ScTaRuFe [F-43m], Nb replacing Ta, 1 out of 8 / DFT (PBEsol) (remark: doubtful) / electronic density of states near the Fermi level (within about 0.4 eV) 0.400 states/eV per atom
Ba4AuGa [P4/mmm], Y replacing Ba (next to 5 Ba and 4 Ga), 1 out of 16 / DFT (r2SCAN) / electronic density of states near the Fermi level (within about 0.4 eV) 0.902 states/eV per atom
In2Ga2SeTe3 [P3m1], neutral In antisite on the Ga site (next to 1 In and 3 Se), relative to the pure elements, supercell of 32 atoms / HSE06+D3(BJ) (remark: doubtful: it includes the strain energy of another functional's geometry) / ΔEf -0.40 eV
RuIr3 [C2/m], neutral Ru antisite on the Ir site (site 3 of 3), Ir-rich case, periodic cell with 32 atoms / r2SCAN+D3(BJ)-ATM+SOC (remark: doubtful: it includes the strain energy of another functional's geometry) / ΔEf 0.16 eV
Ca2CdO3 [Immm], (0 0 1) surface, 20.0 Å thin film / SevenNet-l3i5+D3(BJ) (machine-learned potential) / surface energy 1.73 J/m2
Sn2TeSe6 [C2/m] / rVV10 / arithmetic mean of the Voigt and Reuss shear moduli 15.89 GPa / Young's modulus E in the Hill approximation 40.92 GPa / Poisson's ratio (Voigt–Reuss–Hill average) 0.287
cubic dicalcium stannide [Fm-3m], (1 1 1) surface, 8.6 Å thin film / DFT (PBEsol) / EA 2.25 eV
Sc5O2 [C2/c] / DFT (r2SCAN) / electronic density of states near the Fermi level (within about 0.4 eV) 0.992 states/eV per atom